(001)-oriented SmHgW2O8 surface (P-1, triclinic), same facet, different termination / r²SCAN+rVV10 / surface energy γ: 0.74 J/m^2
LiMg11HgAu5Al6O24 (P-1) / r²SCAN with independent particles and HSE06's gap, at long wavelengths / IPA birefringence Δn(0) in the static limit: 0.287 / index of refraction n(λ → ∞) at the independent-particle level: 2.24
Na3CaSi8 (P-4m2, tetragonal) / r²SCAN / average volume per atom: 19.8 A^3/atom
Y2Sc4Si6O21 (P2_1/c, monoclinic) / r²SCAN / ΔE_f: -3.45 eV atom⁻¹